DFT results

| formula | symmetry | case | functional | lattice constant a [Å] | unit-cell parameter b [Å] | c [Å] | ρ [g/cc] | mean nearest-neighbour (NN) spacing [Å] | min. Sn–1NN distance [Å] |
|---|---|---|---|---|---|---|---|---|---|
| monoclinic Ag4PdCuSn2 | Pm, monoclinic | -0.75% biaxial strain in the (001) plane | DFT-PBEsol | 4.951 | 4.615 | 5.914 | 10.31 | 2.799 | 2.796 |